With r2SCAN+rVV10, we obtain for bis(diethylamino)silane adsorbed on pristine Ru(0001) (lateral cell area: 1.57 nm²) a molecular adsorption energy (negative if bound) of -1.57 eV.

With LAK + Boltzmann transport with a constant relaxation time, we obtain for Hf2Be17 (R-3m) (r2SCAN structure) (remark: the same calculation in r2SCAN missed its lab check on Hall coefficients for a constant mean free path) an ordinary weak-field Hall coefficient at 295 K (negative if electron-like) (field along a) of 3.35 ×10⁻¹⁰ m³/C, an ordinary weak-field Hall coefficient at 295 K (negative if electron-like) (field along c) of 2.13 ×10⁻¹⁰ m³/C and an ordinary weak-field Hall coefficient at 295 K (negative if electron-like) (averaged over directions) of 2.94 ×10⁻¹⁰ m³/C.

With transition-state theory with Eckart tunneling on PBE0-D3(BJ)//ωB97X-D3(BJ), we obtain for the gas-phase reaction MoOF4 + Si(NH2)4 → MoO(NHSi(NH2)3)F3 + HF (second reactant: a molecular model of an amino group; surface modeled: silicon nitride) (remark: not checked against measurements; part of the path wasn't followed, so the barrier may be higher) a log10 of the rate constant in cm³ molecule⁻¹ s⁻¹ (100 °C, high-pressure limit) of -16.2, a log10 of the rate constant in cm³ molecule⁻¹ s⁻¹ (200 °C, high-pressure limit) of -15.8, a log10 of the rate constant in cm³ molecule⁻¹ s⁻¹ (300 °C, high-pressure limit) of -15.5 and a log10 of the rate constant in cm³ molecule⁻¹ s⁻¹ (400 °C, high-pressure limit) of -15.2.

Calculations on IM2 along the aqueous-phase pathway for Si–N bond breaking by the NH2O⁻ anion in the Si(NHSiH3)2(OH)-NHSiH3 cluster model of silicon nitride (3 further explicit waters, etchant at 1 mol/L, associative path; at this point: adduct) with B3LYP-D4/C-PCM yield a Si-N distance (bond to the leaving group) of 1.990 Å.

With rev-vdW-DF2, we obtain for bare TiN(100) a work function of 3.18 eV.

Calculations on a Li interstitial defect in monoclinic Ga2O3 (charge state +1, free-carrier scattering neglected, defect concentration 1 × 10²⁰ cm⁻³) with r2SCAN + T-matrix and Boltzmann transport (remark: this method missed its lab check on dopants that give free carriers; the defect's scattering is probably a little low; the longest shear waves are probably too slow) yield a mean phonon-defect scattering rate from the force-constant change alone (1 THz) of 0.24 ns⁻¹.

With RPBE//r2SCAN+rVV10, we obtain for a neutral B atom on Ge's site in bare germanium (001) wafer surface, 2×1 reconstructed (1.28 nm² slab cell) (remark: r2SCAN+rVV10 missed its lab check) a segregation energy from the ninth atomic layer to the top atomic layer (negative if favourable) of 0.49 eV, a segregation energy from the ninth atomic layer to the third atomic layer (between the dimer rows) (negative if favourable) of 0.24 eV, a segregation energy from the ninth atomic layer to the third atomic layer (under a dimer row) (negative if favourable) of 0.01 eV, a segregation energy from the ninth atomic layer to the fourth atomic layer (between the dimer rows) (negative if favourable) of 0.17 eV, a segregation energy from the ninth atomic layer to the fourth atomic layer (under a dimer row) (negative if favourable) of -0.18 eV and a segregation energy from the ninth atomic layer to the sixth atomic layer (negative if favourable) of -0.01 eV.

Calculations on a V_O + NH complex near the a-Al2O3/a-InGaZnO4 interface (0.7 Å into the a-InGaZnO4 from interface 2) with HISS (remark: one site in one model; shallow levels aren't counted; the passivant doesn't stay bonded at the defect; includes a wider rearrangement of the stack) yield a stable charge with the Fermi level at the VBM of amorphous InGaZnO4 of 4 e and a stable charge with the Fermi level at the CBM of amorphous InGaZnO4 of 0.00 e.